DFT results

r2SCAN+rVV10 run on amorphous Te0.69Sb0.26Ge0.05 (remark: a learned potential made the glass; this method failed its lab check; its conductivities tend to be low) finished: κ_AF(600 K) = 0.163 W m-1 K-1
r2SCAN+rVV10 run on amorphous HfTiZrOx (Hf:Ti:Zr = 83:9:8) (remark: a learned potential made the glass; this method failed its lab check; its conductivities tend to be low) finished: κ_AF(600 K) = 1.00 W m-1 K-1
r2SCAN+rVV10 run on amorphous Hf0.59Y0.31Ta0.1O1.9 (remark: a learned potential made the glass; this method failed its lab check; its conductivities tend to be low) finished: κ_AF(600 K) = 0.977 W m-1 K-1
r2SCAN+rVV10 run on amorphous Si-Te-As (30 at.% Te and 20 at.% As, balance Si) (remark: a learned potential made the glass; this method failed its lab check; its conductivities tend to be low) finished: κ_AF(100 K) = 0.139 W m-1 K-1, κ_AF(150 K) = 0.154 W m-1 K-1, κ_AF(200 K) = 0.162 W m-1 K-1, κ_AF(250 K) = 0.166 W m-1 K-1, κ_AF(400 K) = 0.172 W m-1 K-1, κ_AF(500 K) = 0.173 W m-1 K-1
r2SCAN+rVV10 run on amorphous CH (atomic ratio C:H = 59:41, 1.643 g/cm3) (remark: a learned potential made the glass; this method failed its lab check; its conductivities tend to be low) finished: κ_AF(600 K) = 1.22 W m-1 K-1
r2SCAN+rVV10 run on amorphous Nb0.19Ti0.12Ta0.06Te0.63O2.12 (remark: a learned potential made the glass; this method failed its lab check; its conductivities tend to be low) finished: κ_AF(600 K) = 0.725 W m-1 K-1
r2SCAN+rVV10 run on amorphous As0.37S0.32Ge0.31 (remark: a learned potential made the glass; this method failed its lab check; its conductivities tend to be low) finished: κ_AF(600 K) = 0.214 W m-1 K-1
r2SCAN+rVV10 run on amorphous zirconium silicon lanthanum oxynitride (Zr0.55Si0.37La0.08O1.401N0.372) (remark: a learned potential made the glass; this method failed its lab check; its conductivities tend to be low) finished: κ_AF(100 K) = 0.410 W m-1 K-1, κ_AF(150 K) = 0.578 W m-1 K-1, κ_AF(200 K) = 0.698 W m-1 K-1, κ_AF(250 K) = 0.784 W m-1 K-1, κ_AF(400 K) = 0.926 W m-1 K-1, κ_AF(500 K) = 0.972 W m-1 K-1
r2SCAN+rVV10 run on amorphous Al80Si14Zr6 oxide (remark: a learned potential made the glass; this method failed its lab check; its conductivities tend to be low) finished: κ_AF(600 K) = 1.65 W m-1 K-1
r2SCAN+rVV10 run on amorphous La61Zr39 oxide (remark: a learned potential made the glass; this method failed its lab check; its conductivities tend to be low) finished: κ_AF(100 K) = 0.447 W m-1 K-1, κ_AF(150 K) = 0.601 W m-1 K-1, κ_AF(200 K) = 0.704 W m-1 K-1, κ_AF(250 K) = 0.771 W m-1 K-1, κ_AF(400 K) = 0.870 W m-1 K-1, κ_AF(500 K) = 0.898 W m-1 K-1
r2SCAN+rVV10 run on amorphous Si0.51B0.37P0.12O1.88 (remark: a learned potential made the glass; this method failed its lab check; its conductivities tend to be low) finished: κ_AF(100 K) = 0.384 W m-1 K-1, κ_AF(150 K) = 0.525 W m-1 K-1, κ_AF(200 K) = 0.628 W m-1 K-1, κ_AF(250 K) = 0.706 W m-1 K-1, κ_AF(400 K) = 0.856 W m-1 K-1, κ_AF(500 K) = 0.915 W m-1 K-1
r2SCAN+rVV10 run on amorphous Hf0.74Ti0.26Ox (remark: a learned potential made the glass; this method failed its lab check; its conductivities tend to be low) finished: κ_AF(100 K) = 0.405 W m-1 K-1, κ_AF(150 K) = 0.574 W m-1 K-1, κ_AF(200 K) = 0.707 W m-1 K-1, κ_AF(250 K) = 0.805 W m-1 K-1, κ_AF(400 K) = 0.965 W m-1 K-1, κ_AF(500 K) = 1.02 W m-1 K-1
r2SCAN+rVV10 run on amorphous Ti0.59La0.41O1.79 (remark: a learned potential made the glass; this method failed its lab check; its conductivities tend to be low) finished: κ_AF(100 K) = 0.403 W m-1 K-1, κ_AF(150 K) = 0.562 W m-1 K-1, κ_AF(200 K) = 0.679 W m-1 K-1, κ_AF(250 K) = 0.763 W m-1 K-1, κ_AF(400 K) = 0.898 W m-1 K-1, κ_AF(500 K) = 0.940 W m-1 K-1
r2SCAN+rVV10 run on amorphous Ti79Ta21 oxide (remark: a learned potential made the glass; this method failed its lab check; its conductivities tend to be low) finished: κ_AF(600 K) = 1.26 W m-1 K-1
r2SCAN+rVV10 run on amorphous SnZnOx (Sn:Zn = 64:36) (remark: a learned potential made the glass; this method failed its lab check; its conductivities tend to be low) finished: κ_AF(600 K) = 0.924 W m-1 K-1
r2SCAN+rVV10 run on amorphous Al72Hf12Zr9Y7 oxide (remark: a learned potential made the glass; this method failed its lab check; its conductivities tend to be low) finished: κ_AF(100 K) = 0.446 W m-1 K-1, κ_AF(150 K) = 0.684 W m-1 K-1, κ_AF(200 K) = 0.871 W m-1 K-1, κ_AF(250 K) = 1.01 W m-1 K-1, κ_AF(400 K) = 1.25 W m-1 K-1, κ_AF(500 K) = 1.33 W m-1 K-1
r2SCAN+rVV10 run on amorphous B-Si-C (40 at.% Si and 14 at.% C, balance B, 2.492 g/cm3) (remark: a learned potential made the glass; this method failed its lab check; its conductivities tend to be low) finished: κ_AF(600 K) = 1.05 W m-1 K-1
r2SCAN+rVV10 run on amorphous Si76La18Al6 oxynitride with 59% N (remark: a learned potential made the glass; this method failed its lab check; its conductivities tend to be low) finished: κ_AF(600 K) = 1.11 W m-1 K-1
r2SCAN+rVV10 run on amorphous Ta0.5Bi0.34Ti0.16O2.08 (remark: a learned potential made the glass; this method failed its lab check; its conductivities tend to be low) finished: κ_AF(600 K) = 0.771 W m-1 K-1
r2SCAN+rVV10 run on amorphous Sn50Ge28W17Al5 oxide (remark: a learned potential made the glass; this method failed its lab check; its conductivities tend to be low) finished: κ_AF(600 K) = 0.714 W m-1 K-1
r2SCAN+rVV10 run on amorphous BCH (atomic ratio B:C:H = 25:48:27, 2.213 g/cm3) (remark: a learned potential made the glass; the glass is under strong stress; this method failed its lab check; its conductivities tend to be low) finished: κ_AF(600 K) = 2.01 W m-1 K-1
r2SCAN+rVV10 run on amorphous O-Zn-Sn (28.6 at.% Zn and 14.3 at.% Sn, balance O) (remark: a learned potential made the glass; this method failed its lab check; its conductivities tend to be low) finished: κ_AF(100 K) = 0.461 W m-1 K-1, κ_AF(150 K) = 0.601 W m-1 K-1, κ_AF(200 K) = 0.695 W m-1 K-1, κ_AF(250 K) = 0.760 W m-1 K-1, κ_AF(400 K) = 0.859 W m-1 K-1, κ_AF(500 K) = 0.888 W m-1 K-1
r2SCAN+rVV10 run on amorphous hafnium lutetium oxynitride (Hf0.84Lu0.16O0.768N0.768) (remark: a learned potential made the glass; this method failed its lab check; its conductivities tend to be low) finished: κ_AF(100 K) = 0.423 W m-1 K-1, κ_AF(150 K) = 0.566 W m-1 K-1, κ_AF(200 K) = 0.677 W m-1 K-1, κ_AF(250 K) = 0.760 W m-1 K-1, κ_AF(400 K) = 0.895 W m-1 K-1, κ_AF(500 K) = 0.937 W m-1 K-1
r2SCAN+rVV10 run on amorphous Al0.52Si0.35Hf0.13O1.74 (remark: a learned potential made the glass; this method failed its lab check; its conductivities tend to be low) finished: κ_AF(600 K) = 1.17 W m-1 K-1
r2SCAN+rVV10 run on amorphous C81H19 at 3.125 g/cm³ (remark: a learned potential made the glass; the glass is under strong stress; this method failed its lab check; its conductivities tend to be low) finished: κ_AF(100 K) = 0.437 W m-1 K-1, κ_AF(150 K) = 0.870 W m-1 K-1, κ_AF(200 K) = 1.33 W m-1 K-1, κ_AF(250 K) = 1.77 W m-1 K-1, κ_AF(400 K) = 2.79 W m-1 K-1, κ_AF(500 K) = 3.23 W m-1 K-1
r2SCAN+rVV10 run on amorphous Si0.5B0.45Li0.05O1.7 (remark: a learned potential made the glass; the cells have voids; this method failed its lab check; its conductivities tend to be low) finished: κ_AF(600 K) = 0.959 W m-1 K-1
r2SCAN+rVV10 run on amorphous Zn0.62W0.2Ga0.18O1.49 (remark: a learned potential made the glass; this method failed its lab check; its conductivities tend to be low) finished: κ_AF(600 K) = 0.698 W m-1 K-1
r2SCAN+rVV10 run on amorphous Te0.44Se0.32Ge0.24 (remark: a learned potential made the glass; this method failed its lab check; its conductivities tend to be low) finished: κ_AF(100 K) = 0.119 W m-1 K-1, κ_AF(150 K) = 0.124 W m-1 K-1, κ_AF(200 K) = 0.126 W m-1 K-1, κ_AF(250 K) = 0.127 W m-1 K-1, κ_AF(400 K) = 0.128 W m-1 K-1, κ_AF(500 K) = 0.128 W m-1 K-1
r2SCAN+rVV10 run on amorphous Sr0.4Al0.3Si0.3O1.45 (remark: a learned potential made the glass; this method failed its lab check; its conductivities tend to be low) finished: κ_AF(600 K) = 0.764 W m-1 K-1
r2SCAN+rVV10 run on amorphous In36Al26Ga24Sn14 oxide (remark: a learned potential made the glass; this method failed its lab check; its conductivities tend to be low) finished: κ_AF(100 K) = 0.429 W m-1 K-1, κ_AF(150 K) = 0.583 W m-1 K-1, κ_AF(200 K) = 0.691 W m-1 K-1, κ_AF(250 K) = 0.769 W m-1 K-1, κ_AF(400 K) = 0.894 W m-1 K-1, κ_AF(500 K) = 0.933 W m-1 K-1
r2SCAN+rVV10 run on amorphous Y0.41Si0.22Lu0.21Hf0.16O1.69 (remark: a learned potential made the glass; this method failed its lab check; its conductivities tend to be low) finished: κ_AF(100 K) = 0.374 W m-1 K-1, κ_AF(150 K) = 0.502 W m-1 K-1, κ_AF(200 K) = 0.591 W m-1 K-1, κ_AF(250 K) = 0.654 W m-1 K-1, κ_AF(400 K) = 0.751 W m-1 K-1, κ_AF(500 K) = 0.781 W m-1 K-1
r2SCAN+rVV10 run on amorphous aluminum magnesium silicon zirconium oxynitride (Al0.3Mg0.28Si0.27Zr0.15O0.628N0.628) (remark: a learned potential made the glass; this method failed its lab check; its conductivities tend to be low) finished: κ_AF(100 K) = 0.479 W m-1 K-1, κ_AF(150 K) = 0.728 W m-1 K-1, κ_AF(200 K) = 0.909 W m-1 K-1, κ_AF(250 K) = 1.04 W m-1 K-1, κ_AF(400 K) = 1.26 W m-1 K-1, κ_AF(500 K) = 1.33 W m-1 K-1